First-principles data

wurtzite AlN (space group P63mc), Se on N's site, charge 0, spin 1/2, about Cs symmetry, nucleus: Al with 4 N at 1.90 to 1.92 Å and 1 Al at 2.64 Å, 2.64 Å from the atom with the most spin, mean of 2 alike by DD-PBE0 on HSE06 geometries (remark: the isotropic part lacks core polarization) → isotropic hyperfine parameter a for ²⁷Al 11.0 MHz, b(²⁷Al) = (A∥ − A_iso)/2 9.17 MHz
α-Al2O3 (space group R-3c), N on O's site next to Y on Al's site, charge 0, spin 1/2, about C1 symmetry, nucleus: Al with 5 O at 1.86 to 2.01 Å and 1 N at 1.99 Å, 1.99 Å from the atom with the most spin by r²SCAN on HSE06 geometries (remark: the isotropic part lacks core polarization) → isotropic hyperfine parameter a for ²⁷Al -15.5 MHz, b(²⁷Al) = (A∥ − A_iso)/2 1.42 MHz